PBEsol predicts that HfO₂:(Sr,W) in the polar Pca2₁ phase, on 3.12% and 3.12% of cation sites respectively (stress-free, one quasi-random Hf30SrWO64 cell, lowest unconstrained path found for polarization reversal in 32 formula units) (remark: not checked against measurements; its saddle is one of uniform reversal) has a switching barrier of 47.2 meV per formula unit.
r2SCAN predicts that magnesium- and zirconium-codoped wurtzite GaN, with 8.33% and 8.33% of cation sites occupied, respectively ((0001) film at -2% biaxial strain, one quasi-random Ga40Mg4Zr4N48 cell, lowest unconstrained path found for polarization reversal in 48 formula units) (remark: not checked against measurements) has a switching barrier of 104.9 meV per formula unit.
r2SCAN predicts that HfO₂:(Ca,Ta) in the polar Pca2₁ phase, on 6.25% and 12.5% of cation sites respectively (stress-free, one quasi-random Hf26Ta4Ca2O64 cell, uniform polarization reversal through the tetragonal structure) (remark: not checked against measurements) has a switching barrier of 66.7 meV per formula unit, an energy of the reversed state relative to the start, with the dopants left in place of -14.7 meV per formula unit and a spontaneous polarization (half the charge switched along c) of 50.8 μC/cm².
HSE06 on r2SCAN+rVV10 geometries gives Pca2₁ HfO₂ with 6.25% In on cation sites, compensated by vacancies on 1.56% of O sites ((111) film at +2% biaxial strain, one quasi-random Hf30In2O63 cell, uniform polarization reversal through the tetragonal structure) (remark: not checked against measurements; the tetragonal structure is distorted) a switching barrier of 49.3 meV per formula unit.
LDA predicts that wurtzite Al₀.₇₅Sc₀.₂₅N with silicon substituted on 6.25% of cation sites and a compensating cation-vacancy concentration of 2.08% of cation sites ((0001) film at 0% biaxial strain, one quasi-random Al32Sc12Si3N48 cell, uniform polarization reversal through the layered hexagonal structure) (remark: not checked against measurements) has a switching barrier of 242.3 meV per formula unit, an energy of the reversed state relative to the start, with the dopants left in place of -1.6 meV per formula unit and a spontaneous polarization (half the charge switched along c) of 116.5 μC/cm².
LDA predicts that wurtzite AlN with Hf on 6.25% of the cation sites and compensating vacancies on 2.08% of the cation sites ((0001) film at +1% biaxial strain, one quasi-random Al44Hf3N48 cell, lowest unconstrained path found for polarization reversal in 48 formula units) (remark: not checked against measurements) has a switching barrier of 77.7 meV per formula unit.
PBEsol predicts that Hf₀.₅Zr₀.₅O₂:(Y,Ta) in the polar Pca2₁ phase, on 6.25% and 6.25% of cation sites respectively ((001) film at +2% biaxial strain, one quasi-random Hf14Zr14Y2Ta2O64 cell, uniform polarization reversal with oxygen crossing the cation planes, through Pbcm) (remark: not checked against measurements) has a switching barrier of 154.6 meV per formula unit, an energy of the reversed state relative to the start, with the dopants left in place of 0.2 meV per formula unit and a spontaneous polarization (half the charge switched along c) of 70.4 μC/cm².
PBEsol gives ZrO₂:(Y,W) in the polar Pca2₁ phase, on 12.5% and 6.25% of cation sites respectively (stress-free, one quasi-random Zr26Y4W2O64 cell, uniform polarization reversal with oxygen crossing the cation planes, through Pbcm) (remark: not checked against measurements) a switching barrier of 156.4 meV per formula unit, an energy of the reversed state relative to the start, with the dopants left in place of 1.7 meV per formula unit and a spontaneous polarization (half the charge switched along c) of 69.7 μC/cm².
r2SCAN gives HfO₂:(Mg,Mo) in the polar Pca2₁ phase, on 6.25% and 6.25% of cation sites respectively (stress-free, one quasi-random Hf28Mg2Mo2O64 cell, lowest unconstrained path found for polarization reversal in 32 formula units) (remark: not checked against measurements; the saddle is unconfirmed) a switching barrier of 35.1 meV per formula unit.
HSE06 on r2SCAN+rVV10 geometries gives polar orthorhombic (Pca21) ZrO2 with La on 6.25% of the cation sites and Nb on 6.25% of the cation sites ((001) film at +2% biaxial strain, one quasi-random Zr28La2Nb2O64 cell, uniform polarization reversal through the tetragonal structure) (remark: not checked against measurements; the path passes a structure below both polar states; the tetragonal structure is no minimum here, so the path may pass by others) a switching barrier of 12.9 meV per formula unit.
r2SCAN+rVV10 gives Si-alloyed polar Pca2₁ Hf₀.₇₅Zr₀.₂₅O₂ with Si on 3.12% of cation sites (stress-free, one quasi-random Hf23Zr8SiO64 cell, uniform polarization reversal with oxygen crossing the cation planes, through Pbcm) (remark: not checked against measurements) a switching barrier of 170.1 meV per formula unit, an energy of the reversed state relative to the start, with the dopants left in place of -1.2 meV per formula unit and a spontaneous polarization (half the charge switched along c) of 73.2 μC/cm².
r2SCAN gives ZrO₂ in the polar orthorhombic phase (space group Pca2_1, No. 29) with uncompensated V_O on 1.56% of O sites ((001) film at -2% biaxial strain, Zr32O63 cell, uniform polarization reversal with the polar and spacer layers swapping roles) (remark: not checked against measurements) a switching barrier of 42.4 meV per formula unit, an energy of the reversed state relative to the start, with the dopants left in place of 5.9 meV per formula unit and a spontaneous polarization (half the charge switched along c) of 59.4 μC/cm².
r2SCAN+rVV10 predicts that Sn-alloyed polar Pca2₁ ZrO₂ with Sn on 6.25% of cation sites ((111) film at +2% biaxial strain, one quasi-random Zr30Sn2O64 cell, uniform polarization reversal through the tetragonal structure) (remark: not checked against measurements) has a switching barrier of 32.0 meV per formula unit, an energy of the reversed state relative to the start, with the dopants left in place of 6.7 meV per formula unit, a spontaneous polarization (half the charge switched along c) of 44.1 μC/cm² and a spontaneous polarization (normal to the film) of 25.2 μC/cm².
r2SCAN gives Pca2₁ ZrO₂ with 12.5% Sc on cation sites, compensated by vacancies on 3.12% of O sites ((111) film at 0% biaxial strain, one quasi-random Zr28Sc4O62 cell, uniform polarization reversal with oxygen crossing the cation planes, through Pbcm) (remark: not checked against measurements; the polar phase is strongly distorted) a switching barrier of 172.6 meV per formula unit, an energy of the reversed state relative to the start, with the dopants left in place of 12.4 meV per formula unit and a spontaneous polarization (half the charge switched along c) of 75.1 μC/cm².
LDA gives wurtzite AlN with Mg on 8.33% of the cation sites and Hf on 8.33% of the cation sites ((0001) film at +3% biaxial strain, one quasi-random Al40Mg4Hf4N48 cell, uniform polarization reversal through the layered hexagonal structure) (remark: not checked against measurements) a switching barrier of 102.3 meV per formula unit, an energy of the reversed state relative to the start, with the dopants left in place of 0.0 meV per formula unit and a spontaneous polarization (half the charge switched along c) of 105.9 μC/cm².
HSE06 on r2SCAN+rVV10 geometries predicts that HfO₂:(Y,Mo) in the polar Pca2₁ phase, on 12.5% and 6.25% of cation sites respectively (stress-free, one quasi-random Hf26Y4Mo2O64 cell, lowest unconstrained path found for polarization reversal in 32 formula units) (remark: not checked against measurements; the saddle is unconfirmed; its saddle is one of uniform reversal) has a switching barrier of 16.9 meV per formula unit.